Simulation summary

Formula, Space group, Case, Functional, Result
cubic PbTiO3, Pm-3m, -, HSE12, lowest optical phonon frequency at Γ (imaginary shown as negative) -177.3 cm-1
Sr6SnPbNF, F-43m, -, PBEsol+D3(BJ), lowest optical phonon frequency at Γ (imaginary shown as negative) 19.45 cm-1
CaCu4As2, R-3m, -, HSE06, lowest optical phonon frequency at Γ (imaginary shown as negative) 67.70 cm-1
Ga3BSb4, P-4m2, -, PET-MAD-S 1.6+D3(BJ) (machine-learned potential), lowest optical phonon frequency at Γ (imaginary shown as negative) 56.95 cm-1
α-PbBiVO5, -, "-1.5% uniaxial deformation along [001], cell otherwise fixed", PBEsol, lowest optical phonon frequency at Γ (imaginary shown as negative) 43.13 cm-1; average high-frequency dielectric constant 5.450; n∞ (orientational average) 2.335
Lu4Se5S, P-1, on the lattice of Y4Se5S, r2SCAN, lowest optical phonon frequency at Γ (imaginary shown as negative) 50.60 cm-1
NiAs-type IrSn, P63/mmc, at 1.5 GPa, PET-OMat-S (machine-learned potential), lowest optical phonon frequency at Γ (imaginary shown as negative) 99.76 cm-1
C6N6O3, P63/m, -, r2SCAN+D3(BJ), lowest optical phonon frequency at Γ (imaginary shown as negative) 65.90 cm-1
Mg2Pt5Cu, I4/mmm, -, EAM (force field), lowest optical phonon frequency at Γ (imaginary shown as negative) 21.81 cm-1
CaCuZn, Imma, -, PET-OMAD-S (machine-learned potential), lowest optical phonon frequency at Γ (imaginary shown as negative) 90.95 cm-1
Sn3Se3S2Te, P1, -, r2SCAN+rVV10, lowest optical phonon frequency at Γ (imaginary shown as negative) 62.32 cm-1
HfW2O8, P-3m1, -, HSE06+D3, lowest optical phonon frequency at Γ (imaginary shown as negative) 47.76 cm-1
BaCdIn3, I-4m2, +2% uniaxial strain parallel to [100], PBEsol, lowest optical phonon frequency at Γ (imaginary shown as negative) 23.87 cm-1
FePt2Ni, P4/mmm, ε_biax = +1% in the (001) plane, r2SCAN, lowest optical phonon frequency at Γ (imaginary shown as negative) 102.4 cm-1
Sc2CuIn, P4/mmm, at 1 GPa, HSE06, lowest optical phonon frequency at Γ (imaginary shown as negative) 111.0 cm-1
Zr3NbV4Ge4, I4mm, -, PBEsol, lowest optical phonon frequency at Γ (imaginary shown as negative) 111.3 cm-1
Sn3Si7, I-4m2, +1.5% uniaxial strain parallel to [110], SevenNet-l3i5 (machine-learned potential), lowest optical phonon frequency at Γ (imaginary shown as negative) 43.36 cm-1
HfRuRhIn, F-43m, -, SG4, lowest optical phonon frequency at Γ (imaginary shown as negative) 155.4 cm-1
GdTeCl, P4/nmm, -, HSE06, lowest optical phonon frequency at Γ (imaginary shown as negative) 62.36 cm-1
Zr3Sn, P63/mmc, -, HSE06, lowest optical phonon frequency at Γ (imaginary shown as negative) 52.18 cm-1
Fe2Pt3Co, C2/m, -, r2SCAN, lowest optical phonon frequency at Γ (imaginary shown as negative) 80.55 cm-1
ZnTe, P3m1, -, HSE06, lowest optical phonon frequency at Γ (imaginary shown as negative) 17.50 cm-1
CoPtCu10, C2/m, 1.5 GPa, r2SCAN, lowest optical phonon frequency at Γ (imaginary shown as negative) 98.00 cm-1
TiVMo6, P4/mmm, -, PBEsol, lowest optical phonon frequency at Γ (imaginary shown as negative) 152.0 cm-1; phonon resistivity ρph perpendicular to c at room temperature 5.722 μΩ cm; phonon resistivity ρph parallel to c at room temperature 5.635 μΩ cm; electron-phonon interaction constant lambda 0.283; electron mean free path λ (300 K) 13.59 nm